First-principles data

compound; symmetry; system; method; result
TiNb5Ir2; P-4m2; -; r²SCAN; median phonon energy weighted by contribution to the resistivity at 77 K 18 meV
LiHoP4O12; C2/c; -; r²SCAN; "rms vibrational amplitude of lithium along a single axis at T = 298 K 0.114 Å; rms vibrational amplitude of holmium along a single axis at T = 298 K 0.074 Å; rms vibrational amplitude of phosphorus along a single axis at T = 298 K 0.074 Å; rms vibrational amplitude of oxygen along a single axis at T = 298 K 0.098 Å"
BaSr3Bi2O; I4mm; at T = 300 K; r2SCAN+rVV10; "median heat-carrier speed in the least thermally conductive direction 1.4 km/s; median τ of heat-carrying phonons along the direction of lowest κ 34 ps"
Ag2CuTaTe4; P-42m; at T = 300 K; r2SCAN+rVV10; "a-axis lattice thermal conductivity of a single 100 nm grain 1.2 W m⁻¹ K⁻¹; lattice thermal conductivity along the b axis within a single 100 nm grain 1.2 W m⁻¹ K⁻¹; lattice thermal conductivity along the c axis within a single 100 nm grain 1.6 W m⁻¹ K⁻¹"